Computed values

| compound | case | functional | remark | electronic contribution to the mean static polarizability [Å³] |
|---|---|---|---|---|
| gaseous HfH2 | name: hafnium dihydride | ωB97M-V without VV10//ωB97X-D3(BJ) | not checked against measurements; spin-contaminated | 10.9 |
| gaseous ZnCl(iPr-amd) | name: chloro(N,N'-diisopropylacetamidinato)zinc | ωB97M-V without VV10//ωB97X-D3(BJ) | not checked against measurements | 22.9 |
| gaseous AlHEt2 | name: diethylhydridoaluminium | ωB97M-V without VV10//ωB97X-D3(BJ) | not checked against measurements | 11.8 |
| gaseous In(NH2) | name: amidoindium | ωB97M-V without VV10//ωB97X-D3(BJ) | not checked against measurements | 8.62 |
| gaseous Ti(OtBu)3 | name: tris(tert-butoxo)titanium | ωB97M-V without VV10//ωB97X-D3(BJ) | not checked against measurements | 30.1 |
| gaseous ZnH(OEt) | name: ethoxohydridozinc | ωB97M-V without VV10//ωB97X-D3(BJ) | not checked against measurements | 8.19 |
| gaseous HfH3(SH) | name: trihydrido(sulfanyl)hafnium | ωB97M-V without VV10//ωB97X-D3(BJ) | not checked against measurements | 10.1 |
| gaseous RuOI | name: iodooxoruthenium | ωB97M-V without VV10//ωB97X-D3(BJ) | not checked against measurements; a ground state's spin is unsure | 11.8 |
| gaseous Al(OiPr)2 | name: diisopropoxoaluminium | ωB97M-V without VV10//ωB97X-D3(BJ) | not checked against measurements | 17.4 |
| gaseous SiBr2I | name: dibromoiodosilyl radical | ωB97M-V without VV10//ωB97X-D3(BJ) | not checked against measurements | 16.1 |
| gaseous SiI3 | name: triiodosilyl radical | ωB97M-V without VV10//ωB97X-D3(BJ) | not checked against measurements | 20.6 |
| gaseous InMe(OSiMe3) | name: methyl(trimethylsiloxo)indium | ωB97M-V without VV10//ωB97X-D3(BJ) | not checked against measurements | 18.8 |
| gaseous BBr2 | name: boron dibromide | ωB97M-V without VV10//ωB97X-D3(BJ) | not checked against measurements | 8.94 |
| gaseous AlH2Cl | name: chlorodihydridoaluminium | ωB97M-V without VV10//ωB97X-D3(BJ) | not checked against measurements | 6.28 |
| gaseous BiI3 | name: bismuth triiodide | ωB97M-V without VV10//ωB97X-D3(BJ) | not checked against measurements | 23.4 |
| gaseous SiI(NMe2)2 | name: bis(dimethylamido)iodosilicon | ωB97M-V without VV10//ωB97X-D3(BJ) | not checked against measurements | 20.5 |
| gaseous BMe(NH2) | name: amido(methyl)boron | ωB97M-V without VV10//ωB97X-D3(BJ) | not checked against measurements | 6.56 |
| gaseous CuMe | name: methylcopper | ωB97M-V without VV10//ωB97X-D3(BJ) | not checked against measurements | 6.79 |
| gaseous WF3Cl2 | name: dichlorotrifluorotungsten | ωB97M-V without VV10//ωB97X-D3(BJ) | not checked against measurements | 10.6 |
| gaseous HfCpF | name: (cyclopentadienyl)fluorohafnium | ωB97M-V without VV10//ωB97X-D3(BJ) | not checked against measurements; spin-contaminated | 16.1 |
| gaseous GaFCl | name: chlorofluorogallium | ωB97M-V without VV10//ωB97X-D3(BJ) | not checked against measurements | 6.72 |
| gaseous WI3 | name: tungsten triiodide | ωB97M-V without VV10//ωB97X-D3(BJ) | not checked against measurements | 22.4 |
| gaseous RhI2 | name: rhodium diiodide | ωB97M-V without VV10//ωB97X-D3(BJ) | not checked against measurements; a ground state's spin is unsure | 18.9 |
| gaseous OsF | name: osmium monofluoride | ωB97M-V without VV10//ωB97X-D3(BJ) | not checked against measurements | 7.50 |
| gaseous NbCl5(CO) | name: carbonylpentachloroniobium | ωB97M-V without VV10//ωB97X-D3(BJ) | not checked against measurements | 20.0 |
| gaseous SrO | name: strontium monoxide | ωB97M-V without VV10//ωB97X-D3(BJ) | not checked against measurements | 7.07 |
| gaseous SiHMeCl | name: chlorohydrido(methyl)silicon | ωB97M-V without VV10//ωB97X-D3(BJ) | not checked against measurements | 8.66 |
| gaseous PEt | name: ethylphosphorus | ωB97M-V without VV10//ωB97X-D3(BJ) | not checked against measurements | 8.02 |
| gaseous AlH(NEtMe2) | name: (ethyldimethylamine)hydridoaluminium | ωB97M-V without VV10//ωB97X-D3(BJ) | not checked against measurements | 16.6 |
| gaseous SnH2(OH) | name: dihydrido(hydroxo)tin | ωB97M-V without VV10//ωB97X-D3(BJ) | not checked against measurements | 7.31 |
| gaseous RuHF2 | name: difluorohydridoruthenium | ωB97M-V without VV10//ωB97X-D3(BJ) | not checked against measurements | 5.23 |
| gaseous Hf(SiH3)Cl3 | name: trichloro(silyl)hafnium | ωB97M-V without VV10//ωB97X-D3(BJ) | not checked against measurements | 17.1 |